compound; system; theory; remark; O 1s binding energy (referenced to the vacuum level of the adsorbate-free surface, calibrated to one measured line) [eV]; XPS chemical shift of O 1s from the substrate component [eV]
hydroxylated wurtzite ZnO(10-10), with 3.0 terminal OH, 3.0 bridging OH and 3.0 H2O per nm²; "surface O atom (bonded to H and Zn, and to Al of the adsorbate; donating an H bond to O; level with the adsorbate-free surface's top heavy atom) beside the adsorbed product of the step O-H* + AlMe3 → O-AlMe2* + CH4, coverage 0.75 per nm²"; HSE06 ΔSCF on r²SCAN+rVV10 geometries; "its lab check passed, but had no case like this; the product may have lower forms"; 536.13; 1.18